Calculated properties

| Compound | Case | Method | Remark | Total electron-impact ionization cross section at 70 eV [Å²] | Total electron-impact ionization cross section at 100 eV [Å²] | Total electron-impact ionization cross section at 200 eV [Å²] | Total electron-impact ionization cross section at 500 eV [Å²] | Total electron-impact ionization cross section at 1000 eV [Å²] |
|---|---|---|---|---|---|---|---|---|
| gaseous MoEtCl3 | name: trichloro(ethyl)molybdenum | binary-encounter-Bethe (BEB) theory on G0W0 levels//ωB97X-D3(BJ) | not checked against measurements | 21.5 | 20.7 | 16.1 | 9.31 | 5.60 |